{"compound": "Sc2Ag3Sb3", "space_group": "R3c", "method": "r²SCAN", "magnetic moment per atom [μB per atom]": 0.00}
{"compound": "WMo2O7", "space_group": "P63", "method": "r2SCAN+rVV10", "volume per atom [Å³ per atom]": 11.1}
{"compound": "LaInSe3", "space_group": "Pnma", "method": "r2SCAN+rVV10", "ΔHf [eV per atom]": -1.50}
{"compound": "YMnScAlO6", "space_group": "P31m", "method": "r²SCAN", "E(trial's own order) − E(lowest order found, collinear or not) [meV per magnetic atom]": 9.9, "energy lowering due to spin noncollinearity with the structure frozen [meV per magnetic atom]": 10.2, "angle between the nearest non-collinear spins [degrees]": 120, "energy lowering from the most stable collinear to a non-collinear spin structure [meV per magnetic atom]": 9.9, "energy lowering from the most stable planar or collinear to a non-coplanar spin structure [meV per magnetic atom]": 0.0, "energy of the FM state above the lowest magnetic order (collinear or noncollinear) [meV per magnetic atom]": 101}
{"compound": "Be2NH", "space_group": "R-3m", "system": "type: chalcopyrite", "method": "a second structure type", "volumetric change ΔV/V upon conversion to the chalcopyrite-type phase [%]": 9.2, "DFT Eg(chalcopyrite) − Eg(original phase) [eV]": -0.10}
{"compound": "BaYZrPdAu", "space_group": "I4/mmm", "method": "r²SCAN", "theoretical density [g/cm3]": 6.96, "energy above the lowest-energy combination of other phases [meV per atom]": 45, "cohesive energy per atom [eV per atom]": 4.52, "density of states at the Fermi level [per eV per atom]": 0.62}
{"compound": "CoRu3", "space_group": "R-3m", "method": "r²SCAN", "ΔHf [eV per atom]": 0.06}
{"compound": "Fe21Al9O40", "space_group": "C2", "method": "r2SCAN+U", "calculated electronic band gap [eV]": 0.94}
{"compound": "Sc4ZrN2", "space_group": "P63/mmc", "method": "r²SCAN", "magnetic moment per atom [μB per atom]": 0.00}
{"compound": "MgB2O4", "space_group": "I422", "method": "r²SCAN", "calculated electronic band gap [eV]": 6.55}
{"compound": "CrWO3(01-12) surface", "space_group": "R-3", "method": "r2SCAN+U", "valence band maximum below the vacuum level [eV]": 4.46}
{"compound": "triberyllium dinitride (Be3N2)", "space_group": "Cmc21", "method": "r2SCANh", "ΔHf [eV per atom]": -1.01, "observed": "Be3N2 (Ia-3): formation enthalpy -589.9 kJ/mol (298 K)"}
{"compound": "AlMo4N5", "space_group": "R3m", "method": "r²SCAN", "theoretical density [g/cm3]": 8.22, "energy above the lowest-energy combination of other phases [meV per atom]": 103, "cohesive energy per atom [eV per atom]": 5.66, "density of states at the Fermi level [per eV per atom]": 0.30}
{"compound": "CoPtSn2", "space_group": "P-3m1", "method": "PBEsol", "bulk modulus B [GPa]": 144}
{"compound": "CsBaSi2NH6F22", "space_group": "P1", "system": "start: r²SCAN", "method": "G₀W₀@r2SCAN", "minimum direct gap from r²SCAN-based G₀W₀ [eV]": 10.80, "lowest direct bandgap relative to the fundamental bandgap (one-shot GW from r2SCAN) [eV]": 0.00}
{"compound": "NiMnTi2N4", "space_group": "P4/mmm", "method": "r²SCAN", "theoretical density [g/cm3]": 5.94, "energy above the lowest-energy combination of other phases [meV per atom]": 83, "cohesive energy per atom [eV per atom]": 5.61, "density of states at the Fermi level [per eV per atom]": 0.30}
{"compound": "Ba2Si(BF4)2F6(001) surface", "space_group": "C2/m", "method": "r²SCAN", "surface energy [J/m²]": 0.25}
{"compound": "AgZn2InSe4", "space_group": "P-3m1", "method": "r2SCAN+rVV10", "bulk modulus B [GPa]": 68}
{"compound": "SrTi3Ag5", "space_group": "Pmma", "method": "r²SCAN", "theoretical density [g/cm3]": 7.04, "energy above the lowest-energy combination of other phases [meV per atom]": 30, "cohesive energy per atom [eV per atom]": 3.46, "density of states at the Fermi level [per eV per atom]": 0.38}
{"compound": "ZrNbMn3Al", "space_group": "P63mc", "method": "r²SCAN", "bulk modulus B [GPa]": 96}
{"compound": "ScFe3Al2", "space_group": "C2/m", "method": "r²SCAN", "max. atomic moment [μB]": 2.49, "magnetization [T]": 0.81, "spin polarization ratio at the Fermi energy (absolute value) [%]": 39, "energy advantage of parallel spin alignment over the best alternative arrangement [meV per magnetic atom]": 42}
{"compound": "InAl(BO3)2", "space_group": "R32", "method": "r²SCAN", "bulk modulus B [GPa]": 198}
{"compound": "FeRhAl2", "space_group": "I4/mmm", "method": "r²SCAN", "theoretical density [g/cm3]": 6.81, "energy above the lowest-energy combination of other phases [meV per atom]": 30, "cohesive energy per atom [eV per atom]": 5.00, "density of states at the Fermi level [per eV per atom]": 0.23}
{"compound": "Sb2B3N3TeI", "space_group": "P321", "method": "r2SCAN+rVV10", "theoretical density [g/cm3]": 4.46, "energy above the lowest-energy combination of other phases [meV per atom]": 31, "cohesive energy per atom [eV per atom]": 5.18}